•Si≡SiO2 dangling-bond center close to the interface between SiO₂ and (110)-oriented Si₀.₇₅Ge₀.₂₅ biaxially strained to Si, 1.4 Å into the amorphous SiO2 from interface 1, total charge 0, reaction: Si• + NH3 → Si-NH2 + H | DFT-HSE06 (remark: one path at one site in one model; the released atom ends up bonded, not free; an end point may not be fully relaxed; more than one step, with one saddle converged; the path dips below its end; not checked against measurements) | Ea,rev 0.67 eV
In dangling bond (back-bonded to two As and one O) near the Al₂O₃/In-terminated InAs(001) interface, 0.7 Å into the InAs from interface 2, the lower cation-terminated (001) face of InAs against Al2O3, total charge 0, reaction: In• + H2 → In-H + H | LC-ωPBE (remark: one path at one site in one model; the released atom ends up bonded, not free; not checked against measurements) | Ea,rev 0.11 eV
clean Si(001)-(2×1) terraces separated by rebonded SB steps, reaction H2O(g) → OH* + H* (dissociative adsorption) at two neighbouring rebonded atoms at a step's foot (bare Si and bare Si), 4.73 nm² slab cell | rev-vdW-DF2//r²SCAN+rVV10 (remark: r2SCAN+rVV10 missed its lab check on barriers; a structure isn't fully relaxed; its electronic state is in doubt; the steps were kept buckled, though a level form with spins is lower in some methods) | Ea,rev 1.86 eV
GaN(0001), with three F for every four top Ga atoms, etch step *GaF + HF(g) → *GaF-F + H (on 1 N) (HF splitting its H-F bond), 1.05 nm² cell, N site starting with 1.95, 1.95, 1.95 and 1.97 Å bonds to Ga | RPBE//r²SCAN+rVV10 (remark: not checked against measurements; a higher saddle may lie on the way; a lower path may exist; the polar slab has an unscreened field; the saddle covers only a later part of the step; the saddle covers only part of the step) | reverse reaction barrier 0.62 eV
Si₂Ge-back-bonded Ge dangling bond near the interface of SiO₂ with strain-free Si₀.₅Ge₀.₅(001), 0.5 Å into the Si0.5Ge0.5 from interface 2, total charge 0, reaction: Ge• + H2 → Ge-H + H | LC-ωPBE (remark: one path at one site in one model; the released atom ends up bonded, not free; the same calculation in HSE06 missed its lab check) | Ea,rev 1.48 eV
bare amorphous InGaZnO₄ surface, etch step *In + *OH + HBr(g) → *In-Br + H2O(g) (HBr turning OH into H2O, with its Br going to In; once the site has reacted with 1 HBr), lateral cell area of 1.16 nm² | ωB97M-V//r²SCAN+rVV10 (remark: not checked against measurements; one patch of a glass that a learned potential made; other bonds change too; the reference surface relaxed to a lower form) | barrier for the reverse step, starting from the adsorbed products 1.58 eV | effective activation energy Ea,eff (largest uphill climb from any state to a later one, desorption included) 1.38 eV
otherwise clean Si(001)-2×1, with one C atom in the nearest like top site that isn't bonded to the site, reaction SiH3* → SiH2* + H* (decomposition of an adsorbed fragment; the group's H moves to a surface Si atom that is three or more bonds from its site, and its Si atom bonds to a surface Si atom that is bonded to its site) at the two atoms of one dimer (Si-SiH3 and Si-H), 2.36 nm² cell | rev-vdW-DF2//r²SCAN+rVV10 (remark: r2SCAN+rVV10 missed its lab check on barriers; a bare dimer is flat rather than buckled in some state; a lower path may exist; a spin crossing wasn't calculated; a structure isn't fully relaxed; its electronic state is in doubt; the product isn't quite the equation's) | reverse barrier from an intermediate 0.30 eV
RuAl(110) with 4.0 Cl per nm² on its terrace, etch step *AlCl2 + *Cl → AlCl3(g) (the Al is an adatom, and takes Cl from the terrace), 1.00 nm² cell | r²SCAN+rVV10 (remark: not checked against measurements; r2SCAN+rVV10's magnetism here may be an artefact) | barrier for the reverse step, starting from the adsorbed products 0.14 eV
Si3≡Si• dangling bond near the HfO₂/Si(001) interface, 0.7 Å into the Si from interface 2, the lower (001) face of Si against HfO2, total charge +1, reaction: Si-H → bare Si + H in a nearby bond | DFT-r2SCAN (remark: one path at one site in one model; the atom ends bonded to another, not bare; the products have a lower arrangement; a carrier stays in the bands, so the reacting atoms have another charge; the same calculation in HSE06 missed its lab check) | Ea,rev 0.54 eV | ΔE_rxn 1.32 eV
Cu (111) surface, no adsorbates, etch step CCl4(g) → CCl3 (on 3 Cu) + Cl (on 3 Cu), where the CCl3 is held only through its Cl, with no bond from its C to the surface (CCl4 breaking its C-Cl bond), lateral cell area of 0.88 nm² | r²SCAN+rVV10 (remark: not checked against measurements; a far lower form of the product probably exists) | reverse reaction barrier 1.38 eV
vacant O site near the amorphous HfO₂/monolayer WSe₂ interface, 2.0 Å into the amorphous HfO2 from interface 1, total charge 0, reaction: the O vacancy + H2 → 2 H on its cations | RPBE (remark: one path at one site in one model; the H2 is bound to the site; a doubtful saddle; no saddle lies above both ends; not checked against measurements) | Ea,rev 1.49 eV
threefold-coordinated Si atom bonded to two Si and one O, close to the interface of HfO₂/SiO₂ on Si(001), 0.6 Å into the Si from interface 1, the upper (001) face of Si against SiO2, total charge 0, reaction: Si-H + HCl → Si-Cl + H2 | HISS (remark: one path at one site in one model; the products have a lower arrangement; not checked against measurements) | Ea,rev 1.94 eV | ΔE_rxn 0.74 eV
Ge3≡Ge• dangling bond near the GeO₂/Ge(001) interface, 1.5 Å into the Ge from interface 2, total charge 0, reaction: Ge• + H2 → Ge-H + H | HISS (remark: one path at one site in one model; the released atom ends up bonded, not free; not checked against measurements) | Ea,rev 0.20 eV
hydroxylated α-Al2O3(0001), with 15.3 bridging OH per nm², reaction O-AlMe2* + O3 → O-AlMe(CH2-OOOH)* (oxidant's insertion; following O-H* + AlMe3 → O-AlMe2* + CH4; the grafted Al is bonded to one O and one OH of the surface), 1.37 nm² cell | r²SCAN+rVV10 (remark: not checked against measurements; a higher saddle may lie on the way; one determinant describes ozone poorly; other bonds change too) | Ea,rev 2.47 eV
oxygen atom at a regular site near the amorphous SiO₂/amorphous InGaZnO₄ interface, structural model 2, 6.4 Å into the amorphous InGaZnO4 from interface 2, total charge +1, reaction: O-H → H on another O, sought towards the channel's middle | DFT-r2SCAN (remark: one path at one site in one model; may include a change elsewhere in the stack; the products have a lower arrangement; not checked against measurements) | Ea,rev 0.52 eV | ΔE_rxn -0.39 eV
a Si dangling bond (backed by two C and one N) near the interface of nitrided SiO2 on 4H-SiC(11-20), 0.6 Å into the 4H-SiC from interface 2, total charge 0, reaction: Si• + H2O → Si-OH + H | RPBE (remark: one path at one site in one model; the bonds that change differ from those named; an end point may not be fully relaxed; not checked against measurements) | Ea,rev 0.48 eV